When the lead cadmium tin telluride PbCd2Sn2Te5 (Cm, no. 8) is calculated with PET-OMat-S (machine-learned potential) (remark: doubtful: the cell and its end members may not have kept one structure), the energy of mixing from PbSn4Te5 and PbCd4Te5 in the I4/m structure is -0.889 meV/atom.